ZrNb2Si [Cmcm] by r2SCAN => mean Bader basin volume V_Bader of Zr 15.8 Å3, mean Bader basin volume V_Bader of Nb 19.0 Å3, mean Bader basin volume V_Bader of Si 19.6 Å3
Rb2Mo(O2)4 [P2_1/c, #14] by r2SCAN => mean Bader basin volume V_Bader of Rb 25.9 Å3, mean Bader basin volume V_Bader of Mo 8.5 Å3, mean Bader basin volume V_Bader of O 14.6 Å3
TlSc(CO3)2 [C2/c, #15] by r2SCAN => mean Bader basin volume V_Bader of Tl 27.8 Å3, mean Bader basin volume V_Bader of Sc 8.5 Å3, mean Bader basin volume V_Bader of C 3.1 Å3, mean Bader basin volume V_Bader of O 14.9 Å3
SrSe3 [P21] by r²SCAN+rVV10 => mean Bader basin volume V_Bader of Sr 19.1 Å3, mean Bader basin volume V_Bader of Se 31.7 Å3
intermetallic Y2Rh3Al9 [Cmcm, #63] by r2SCAN => mean Bader basin volume V_Bader of Y 15.5 Å3, mean Bader basin volume V_Bader of Rh 34.1 Å3, mean Bader basin volume V_Bader of Al 10.9 Å3
Cs2NaPuF6 (cesium sodium plutonium fluoride) [Fm-3m, #225] by r²SCAN+U => mean Bader basin volume V_Bader of Cs 33.9 Å3, mean Bader basin volume V_Bader of Na 8.1 Å3, mean Bader basin volume V_Bader of Pu 18.2 Å3, mean Bader basin volume V_Bader of F 16.6 Å3
CaCr2O4 spinel by r²SCAN+U => mean Bader basin volume V_Bader of Ca 12.9 Å3, mean Bader basin volume V_Bader of Cr 8.2 Å3, mean Bader basin volume V_Bader of O 13.2 Å3
intermetallic Y4MgPd5 [P4/mmm, #123] by r2SCAN => mean Bader basin volume V_Bader of Y 15.3 Å3, mean Bader basin volume V_Bader of Mg 6.3 Å3, mean Bader basin volume V_Bader of Pd 27.2 Å3